Computed values

TiC (titanium carbide) [No. 225], interstitial phosphorus atom, P takes a site of C and pushes that atom out, under 1 bar of P2, if no compound forms by DFT (r2SCAN) (remark: not checked against measurements; the lowest interstitial has a host atom off its site, which may take a high barrier to reach; in the undisturbed crystal it would dissolve less, bind to vacancies more strongly and perhaps move faster) => base-10 logarithm of the solid solubility of phosphorus at 100 °C in atoms per matrix atom -48.3, base-10 logarithm of the solid solubility of phosphorus at 400 °C in atoms per matrix atom -28.5, base-10 logarithm of the solid solubility of phosphorus at 800 °C in atoms per matrix atom -19.3
NbSi2 (niobium disilicide) [No. 180], interstitial phosphorus atom, under 1 bar of P2, if no compound forms by RPBE on rescaled r2SCAN geometries (remark: not checked against measurements) => base-10 logarithm of the solid solubility of phosphorus at 100 °C in atoms per matrix atom -37.9, base-10 logarithm of the solid solubility of phosphorus at 400 °C in atoms per matrix atom -23.4, base-10 logarithm of the solid solubility of phosphorus at 800 °C in atoms per matrix atom -16.6
Ti2N (dititanium nitride) [No. 136], interstitial phosphorus atom, P takes a site of N and pushes that atom out, under 1 bar of P2, if no compound forms by r2SCAN+rVV10 on rescaled r2SCAN geometries (remark: not checked against measurements; the lowest interstitial has a host atom off its site, which may take a high barrier to reach; in the undisturbed crystal it would dissolve less, bind to vacancies more strongly and perhaps move faster; beyond the dilute limit, so only a formal value) => base-10 logarithm of the solid solubility of phosphorus at 100 °C in atoms per matrix atom 1.8, base-10 logarithm of the solid solubility of phosphorus at 400 °C in atoms per matrix atom -1.1
TaSi2 (tantalum disilicide) [No. 180], interstitial phosphorus atom, under 1 bar of P2, if no compound forms by PBEsol on rescaled r2SCAN geometries (remark: not checked against measurements) => base-10 logarithm of the solid solubility of phosphorus at 100 °C in atoms per matrix atom -43.9, base-10 logarithm of the solid solubility of phosphorus at 400 °C in atoms per matrix atom -26.7, base-10 logarithm of the solid solubility of phosphorus at 800 °C in atoms per matrix atom -18.7
WSi2 [I4/mmm], interstitial P, under 1 bar of P2, if no compound forms by RPBE on rescaled r2SCAN geometries (remark: not checked against measurements) => base-10 logarithm of the solid solubility of phosphorus at 100 °C in atoms per matrix atom -80.6, base-10 logarithm of the solid solubility of phosphorus at 400 °C in atoms per matrix atom -46.7, base-10 logarithm of the solid solubility of phosphorus at 800 °C in atoms per matrix atom -30.9
Ti (titanium) [No. 194], P at a vacancy trap site, vacancies in equilibrium, under 1 bar each of PH3 and H2, if no compound forms by RPBE on rescaled r2SCAN geometries (remark: not checked against measurements; beyond the dilute limit, so only a formal value) => base-10 logarithm of the solid solubility of phosphorus at 100 °C in atoms per matrix atom 21.3, base-10 logarithm of the solid solubility of phosphorus at 400 °C in atoms per matrix atom 12.4, base-10 logarithm of the solid solubility of phosphorus at 800 °C in atoms per matrix atom 8.4
Ni (nickel) [No. 225], P at a vacancy trap site, ferromagnetic, vacancies in equilibrium, under 1 bar each of PH3 and H2, if no compound forms by r2SCAN on rescaled RPBE geometries (remark: not checked against measurements; this functional tends to overestimate metals' moments; beyond the dilute limit, so only a formal value) => base-10 logarithm of the solid solubility of phosphorus at 100 °C in atoms per matrix atom 12.0, base-10 logarithm of the solid solubility of phosphorus at 400 °C in atoms per matrix atom 7.4, base-10 logarithm of the solid solubility of phosphorus at 800 °C in atoms per matrix atom 5.4
Pt (platinum) [No. 225], interstitial phosphorus atom, under 1 bar each of PH3 and H2, if no compound forms by RPBE on rescaled r2SCAN geometries (remark: not checked against measurements; run without spin, though r2SCAN would give the crystal moments; beyond the dilute limit, so only a formal value) => base-10 logarithm of the solid solubility of phosphorus at 800 °C in atoms per matrix atom -1.9
TaN (tantalum nitride) [No. 189], interstitial phosphorus atom, P takes a site of N and pushes that atom out, under 1 bar each of PH3 and H2, if no compound forms by DFT (r2SCAN) (remark: not checked against measurements; the small cell strains the interstitial, raising its energy) => base-10 logarithm of the solid solubility of phosphorus at 100 °C in atoms per matrix atom -63.8, base-10 logarithm of the solid solubility of phosphorus at 400 °C in atoms per matrix atom -35.1, base-10 logarithm of the solid solubility of phosphorus at 800 °C in atoms per matrix atom -21.7
Ni3Si (trinickel silicide) [No. 221], interstitial phosphorus atom, under 1 bar of P2, if no compound forms by DFT (r2SCAN) (remark: not checked against measurements; the small cell strains the interstitial, raising its energy) => base-10 logarithm of the solid solubility of phosphorus at 100 °C in atoms per matrix atom -31.8, base-10 logarithm of the solid solubility of phosphorus at 400 °C in atoms per matrix atom -19.5, base-10 logarithm of the solid solubility of phosphorus at 800 °C in atoms per matrix atom -13.7